First-principles data

- amorphous Ga-Zn mixed oxide with a molar Ga-to-Zn ratio of 1:5, Zn atom (with a share of the trapped electrons; neighbours O at 1.98, 2.04 and 2.09 Å; nearest metal Zn at 2.44 Å; 2.46 Å from the defect) at interstitial H (charge -1; as a hydroxyl; nearest metals Zn at 2.4 Å, Zn at 2.5 Å, Zn at 2.5 Å, Zn at 2.8 Å and Zn at 3.1 Å): LAK on r²SCAN geometries (remark: such values missed their lab check; a learned potential made the glass; it may ionize in a larger cell; metals trap two of the electrons, and in HSE06 such forms are almost never as stable as charge +1) ⁶⁷Zn quadrupole coupling C_Q (eQV_zz/h) -13.5 MHz, η (EFG) 0.37